the intermediate in the aqueous cleavage of the Si-Si bond of Si(OH)3-SiH2SiH3 (a cluster model of silicon) by HF2⁻, 3 further explicit waters, etchant at 1 mol/L, associative path; at this point: adduct by ωB97M-V/SMD//B3LYP-D4 => WBI of the Si–Si bond to the leaving group 0.86, IAO partial charge of the central Si 1.57 e, IAO partial charge of the leaving silicon atom 0.09 e, Wiberg bond order of the new Si–F bond 0.45
vacuum-separated Hf₀.₅Zr₀.₅O₂ (001) slab containing 6 cation planes and constructed from the non-centrosymmetric orthorhombic structure (space group Pca2_1), alternating hafnium and zirconium planes, polar c axis, 2 H₂O taken up for every 26 Å² of each face, faces designated by the polarization as cut by one-shot HSE06 on r²SCAN+rVV10 orbitals and geometries (remark: the same calculation in r2SCAN+rVV10 missed its lab check; the film left that phase as it relaxed, and what it became depends on the search; rough, as the bare film leaves this phase) => E_ads per H₂O on the clean slab (negative if exothermic) -1.208 eV
hexagonal lanthanum oxide, Al atom occupying a La lattice site adjacent to a vacancy on the O sublattice, charge -2, spin 1, on the O site with 4 La at a mean 2.39 Å, about C1 symmetry, nucleus: Al with 3 O at 1.83 to 1.86 Å, part of the defect, 3.91 Å from the atom with the most spin by HSE06 (remark: the ground state is unsure; probably depends on the cell's size; the isotropic part lacks core polarization) => ²⁷Al principal hyperfine constant A_ii (smallest in magnitude) 4.40 MHz, intermediate-magnitude principal value of the ²⁷Al hyperfine tensor 5.07 MHz, ²⁷Al principal hyperfine constant A_ii (largest in magnitude) 5.49 MHz
bilayer of WSiGeN4 (N-Ge-N-W-N-Si-N from the bottom) on WSiGeN4 (N-Si-N-W-N-Ge-N from the bottom) in AbBcBbA BcCaCcB stacking, anion positions in capital letters, lowest atomic plane first by HSE06 on r²SCAN+rVV10 geometries (remark: not checked against measurements) => Γ-point valence band edge referenced to the upper vacuum level -5.182 eV, layer-projected weight of the valence band maximum (VBM) on layer 1 from the bottom 72 %, layer-projected weight of the valence band maximum (VBM) on layer 2 from the bottom 28 %, CBM energy at the K point referenced to the top-surface vacuum level -3.128 eV, layer 1 contribution to the CBM (layers counted from the bottom) 0.00 %, layer 2 contribution to the CBM (layers counted from the bottom) 100 %
pristine Rh(111) slab, band of the symmetric C-H stretch of CH3 bonded to Si (3 modes per cell) at the reacting site after the step SiMe3(NMe2) → SiMe3* + NMe2*, A_cell = 1.0 nm² by rev-vdW-DF2 (remark: such values missed their lab check in r2SCAN+rVV10; the product may have lower forms) => intensity-weighted mean harmonic frequency 2899 1/cm
nitrogen vacancy near the a-Al₂O₃/a-Si₃N₄ interface, layer: amorphous Si₃N₄, distance from interface 2: 5.2 Å, bonded atoms: 3 Si by r2SCAN (remark: one site in one model; one charge is only metastable; the defect moves or rebonds away from this site; its rebonding leaves an atom further out short of a bond; not converged with the cell's size; the same calculation in HSE06 missed its lab check) => (+3/+2) charge transition level above the a-Si₃N₄ VBM 4.30 eV
diamond-cubic Ge (Fd-3m), interstitial Pt, neutral, 1e20 defects/cm³ by HSE06 (partly with r²SCAN force constants) + T-matrix and Boltzmann transport (remark: the same calculation in r2SCAN missed its lab check; from a small supercell, whose images affect the defect strongly; rough, as an atom is too loosely held to be harmonic) => κ_lat at 300 K with defect-induced IFC changes alone (defect mass set to zero) 40.1 W m⁻¹ K⁻¹
O_i in amorphous InGaZnO₄ with a low mass density of 5.53 g/cm³, site whose q = 0 relaxed structure is a peroxide, cation distances 1.96 Å (Zn) and 2.13 Å (In) for one O, 2.18, 2.24 and 2.33 Å (all In) for the other by HISS (remark: a learned potential made the glass; not checked against measurements, and a related check on crystals missed; one site in one model; includes a lasting rearrangement of the glass) => transition level (2-/0) below E_c 1.28 eV, transition level (2-/0) above E_v 2.17 eV
surface-hydroxylated m-ZrO₂(001) (7.5 OH_br/nm²), surface O atom (bonded to 2 Zr, and to Al of the adsorbate; 0.7 Å below the adsorbate-free surface's top heavy atom) beside the adsorbed product of the step O-H* + AlMe2(OiPr) → O-AlMe(OiPr)* + CH4, adsorbed at an areal density of 0.93/nm² by r²SCAN+rVV10 (remark: the product may have lower forms) => minimum bond distance r_min(O–Zr) 2.06 Å, max. O-Zr bond distance 2.18 Å, O(surface)-Al(adsorbate) bond distance 1.83 Å
an N dangling bond (backed by two Si) with Se in place of the N near the interface of Si3N4 on the polar faces of Al0.25Ga0.75N, 3.3 Å into the amorphous Si3N4 from interface 1, the metal face, (0001), of Al0.25Ga0.75N against Si3N4 by HSE06 (remark: one site in one model) => total spin moment in charge state +2 0.00 Bohr magnetons, minimum bond length at the Se atom (Se–Si bond), charge state +2 2.222 Å, IAO charge of the Se atom, charge state +2 -0.32 e
pristine Au(111) slab, gain peak (mostly the symmetric C-H stretch of CH3 bonded to Si) in the infrared difference spectrum (after less before, reacting groups only, field normal to the surface, 20 cm-1 line width) of the step SiMe3(NMe2) → SiMe3* + NMe2*, A_cell = 1.2 nm² by r²SCAN+rVV10 (remark: such values missed their lab check in r2SCAN+rVV10; the real surface's full reconstruction is left out; the product may have lower forms) => harmonic wavenumber 2999 1/cm
reaction Ir(EtCp)(CO)2* → Ir(CO)2* + (EtCp)* on Ir(111) precovered with 5.6 CO per nm², lateral cell area: 1.61 nm² by harmonic transition-state theory on rev-vdW-DF2 (remark: this method missed its lab check on clean surfaces' barriers; may be too fast, as any rise to the separated fragments isn't counted) => log10 k_f(200 °C) in s⁻¹ 11.4, log10 k_f(300 °C) in s⁻¹ 11.7, log10 k_f(400 °C) in s⁻¹ 12.0
bare β-Mo2N(001), ordered monolayer of the phosphonic acid C6H7O3P (R-PO(OH)2 → RPO3H* + ½ H2, R = phenyl), 3.69 molecules per nm², 2 per cell by rev-vdW-DF2 (remark: not checked against measurements; r2SCAN+rVV10's magnetism here may be an artefact) => substrate work function before coating 4.13 eV
Hf₂Si₂O₅N₂ with an amorphous structure, reaction Si-N + HCl → Si-Cl + H-N of one molecule with one Si-N bond, on average for 3 bonds taken as representative by PBE0-D3(BJ) on r²SCAN+rVV10 geometries (remark: the same calculation in r2SCAN+rVV10 missed its lab check on reaction energies; a learned potential made the glass; the search is unsure in glasses with a metal; many such bonds gave no path; at some sites the attacked bond doesn't fully break) => product-state energy with the free molecule plus empty glass as the zero of energy (negative = more stable) 0.69 eV
Cl in fcc Ag at the Σ = 11 symmetric tilt boundary, GB plane (113), rotation axis [11̄0], 1 solute atom per 0.70 nm² by PBEsol (remark: only its sign in r2SCAN was checked against measurements) => Rice-Wang change in cleavage work per impurity atom (negative when embrittling), impurity left in place on cleavage -1.75 eV
CHNH₂(ads) → NH₂(ads) + CH(ads) on mixed-terminated (Si/Ti) Ti₅Si₃(0001) by harmonic transition-state theory on RPBE//rev-vdW-DF2 (remark: the program warned about an electronic state) => log10 k_f(200 °C) in s⁻¹ 7.4, log10 k_f(300 °C) in s⁻¹ 8.6, log10 k_f(400 °C) in s⁻¹ 9.4, common logarithm of the rate constant of the back reaction in s⁻¹ per site, at 300 °C and unit coverages -1.6
amorphous HfO2 with 6.7 F per nm², surface Hf atom (bonded to 3 O and 3 F, and to O of the adsorbate; 2.7 Å below the adsorbate-free surface's top heavy atom) beside intact adsorbed CO2, coverage 0.84 per nm² by HSE06 ΔSCF on r²SCAN+rVV10 geometries (remark: its lab check passed, but had no case like this; one small patch, and a learned potential made the glass; the surface is metastable, as it has a lower form; a bond of the surface opens; less sure for a transition metal in a compound) => hafnium 4f7/2 core-electron binding energy shift (ΔCEBE) from the same level in the substrate 0.90 eV
zinc blende gallium arsenide (#216), N atom occupying an As lattice site adjacent to interstitial H, charge 0, C3v symmetry, atom: the defect's H, with 1 N as neighbours by r2SCAN => on-site force constant along the stiffest axis (all other atoms fixed) 28.9 eV/Å², on-site force constant along the intermediate principal axis (all other atoms fixed) 3.31 eV/Å², on-site IFC (softest axis, other atoms fixed) 3.31 eV/Å², harmonic zero-point energy difference (H minus D) 83 meV
amorphous Al2O3 with 7.2 F per nm², surface Al atom (bonded to 4 O and F, and to F of the adsorbate; 3.2 Å below the adsorbate-free surface's top heavy atom) beside reacted F2 (split into 2 × F (on Al)), coverage 0.90 per nm² by PBEsol ΔSCF on r²SCAN+rVV10 geometries (remark: its lab check passed, but had no case like this; one small patch, and a learned potential made the glass; the surface is metastable, as it has a lower form; its calibration, in a metal, may not carry over; other products may be lower) => E_B(Al 2p3/2) (adsorbate-free surface E_vac = 0, calibrated to one experimental line) 80.66 eV
thermal ALD of CuAl2 on Al/Cu-terminated θ-CuAl2(101) from Cu(acac)2, then Al(C2H5)3, doses: 10 Pa for 2 s then 100 Pa for 10 s, with 5 s purges, acac: acetylacetonate by a mean-field microkinetic model on RPBE//rev-vdW-DF2 (worse than guessing on published processes) (remark: this model missed its lab check; growth from the precursor alone may be false; the precursor already loosens a ligand as it lands; the model has no sink for the precursor's carbon, so any that stays limits growth; saturation is unsure, as dense layers rebuild the surface; no growth of CuAl2, with solid C favoured; that may be false, as this functional puts deposition too far uphill; the co-reactant alone keeps depositing its own metal) => net Al GPC at 300 °C 0.00 atoms/nm², net Cu GPC at 300 °C 0.00 atoms/nm², net Al GPC at 400 °C 0.0096 atoms/nm², net Cu GPC at 400 °C 0.011 atoms/nm²
gaseous VPhCl3, name: trichloro(phenyl)vanadium by ωB97M-V without VV10//ωB97X-D3(BJ) (remark: not checked against measurements) => mean static electronic polarisability 23.3 Å^3
Ga-Zn-O in the amorphous phase (Ga:Zn at. ratio 2:1), O atom (neighbours Ga at 1.82 Å (which has 4 O), Ga at 1.85 Å (4 O), Zn at 2.07 Å (5 O); 2.41 Å from the defect) at an O vacancy with one H 2.2 Å away (charge -1; as H on metal; the missing O was bonded to 2 Ga and 1 Zn; the metals nearest to the vacant site are Ga at 1.2 Å, Zn at 1.9 Å, Ga at 2.4 Å, Ga at 2.7 Å and Zn at 3.1 Å) by r2SCAN (remark: such values missed their lab check; a learned potential made the glass; metals trap two of the electrons) => ¹⁷O C_Q 5.28 MHz, asymmetry parameter of the nuclear quadrupole interaction 0.35
uncovered, distorted (100) face of TaN in its cubic phase, N atom (bonded to 2 C and Hf, and to Ta of the surface; N-C 1.47 to 1.48 Å, N-Hf 2.13 Å, N-surface Ta 2.37 Å) of intact adsorbed Hf(NEtMe)4, adsorbed at an areal density of 0.65/nm² by RPBE ΔSCF on r²SCAN+rVV10 geometries (remark: not checked against measurements; the thin slab distorts; the surface is metastable, as it has a lower form; the slab is probably too thin, so it may be 0.4 eV off; the hole is probably overscreened in this small cell) => core-level N 1s binding-energy shift (relative to N bonded to 2 C and Hf in gaseous Hf(NEtMe)4, after adding the adsorbate-free surface's work function) 0.20 eV
amorphous In-Ga-Zn oxide (In:Ga:Zn = 1:2:1), O atom (of a hydroxyl; neighbours Ga at 1.89 Å (which has 5 O), Zn at 2.00 Å (4 O); H at 0.976 Å; 0.98 Å from the defect) at interstitial H (charge +1; as a hydroxyl; nearest metals Ga at 2.4 Å, Zn at 2.6 Å, Ga at 2.7 Å, Ga at 3.3 Å and In at 3.4 Å), 1 eV broadening, energy scale calibrated to ZnO's measured peak by LAK with a full core hole on r²SCAN geometries (remark: not checked against measurements; a learned potential made the glass) => O K-edge XANES peak cross-section (only peak) 1.70 Mb
individual Re atom on the (100) surface of W by transition-state theory on r²SCAN+rVV10 (remark: this method missed its lab check on barriers; the slab's magnetism may be an artefact) => hop frequency per pathway in the easiest direction at 25 °C 1.1e-28 s⁻¹, hop frequency per pathway in the easiest direction at 100 °C 1.5e-20 s⁻¹, hop frequency per pathway in the easiest direction at 250 °C 2.7e-11 s⁻¹, hop frequency per pathway in the easiest direction at 400 °C 3.7e-06 s⁻¹
(110) MgF₂ surface, ligand transfer F* + SiBr4 → Br* + SiFBr3, which hands Br to a top Mg atom (originally bonded to 5 F), A = 1.58 nm² per surface cell by HSE06-D3(BJ)//r²SCAN+rVV10 (remark: not checked against measurements; the ligand ends on another atom) => reaction energy from the deepest bound state found to the separated products 1.12 eV
non-polar orthorhombic (Pbcn) HfO2 with Sn on 6.25% of the cation sites, clamped to the polar phase's (111) plane at +2% biaxial strain, in its own lowest orientation, one quasi-random Hf30Sn2O64 cell by HSE06 on r²SCAN+rVV10 geometries (remark: not checked against measurements) => theoretical VBM–CBM gap (counting any defect levels) 6.15 eV
amorphous In-Zn oxide (In:Zn = 2:1), In atom (bonded to 5 O; 3.93 Å from the defect) at an O vacancy (charge +2; the missing O was bonded to 2 In and 2 Zn; nearest metals Zn at 2.0 Å, In at 2.2 Å, Zn at 2.3 Å, In at 2.4 Å and In at 3.6 Å) by HSE06 on r²SCAN geometries (remark: such values missed their lab check, which had only other elements; a learned potential made the glass; includes a lasting rearrangement of the glass) => ¹¹⁵In quadrupolar coupling constant C_Q 172 MHz
4H-silicon carbide (#186), C antisite on the Si site adjacent to a Cl atom occupying a C lattice site, 4H polytype, charge 0, spin 1/2, on the hexagonal site of C and the quasi-cubic site of Si, about Cs symmetry, nucleus: C with 4 Si at 1.88 to 1.89 Å, 4.4 Å from the atom with the most spin by HSE06 => isotropic ¹³C hyperfine coupling constant 24.9 MHz, ¹³C anisotropic hyperfine parameter b (A∥ = a + 2b) 1.40 MHz, spin-up minus spin-down electron count in the atom's Voronoi cell 0.016 electrons, integrated s spin density inside the atomic PAW sphere 0.004 electrons, net p-electron spin within the atom's projector augmented-wave sphere 0.008 electrons
W_Al at the NiAl(110)//Ru(0001) CSL interface, 1 solute per 0.93 nm², 8:15 surface unit cell match, twist angle 30°, Ru strain -0.2% and -2.2% by PBEsol (remark: not checked against measurements; an idealized interface, with no sites tried inside the Ru) => min E_seg vs. substitutional solute in bulk NiAl (E_seg < 0: segregation favored) -0.68 eV
SiCl₂OC(CH₃)(CHC(CH₃)(O))(ads) → acac(ads) + SiCl₂(ads) on ScSi(010) with Sc/Si termination (axes c < a < b), acac: acetylacetonate by harmonic transition-state theory on RPBE//rev-vdW-DF2 (remark: the barrier may be too low, as DFT didn't follow the whole path) => log10 k_f(200 °C) in s⁻¹ 6.3, log10 k_f(300 °C) in s⁻¹ 7.6, log10 k_f(400 °C) in s⁻¹ 8.5, common logarithm of the rate constant of the back reaction in s⁻¹ per site, at 300 °C and unit coverages 1.0
gas-phase WHCl₄···BH₃ adduct formed prior to ligand exchange to WH₂Cl₃ and BH₂Cl, spin multiplicity 2 by ωB97X-D3(BJ) (ωB97X-V for some structures) => entropy relative to the separated reactants at 298 K and 1 bar -163.0 J/(mol K)